Calculated properties

RuGa2 [Fddd] / r²SCAN / binding energy per atom relative to free atoms: 4.42 eV per atom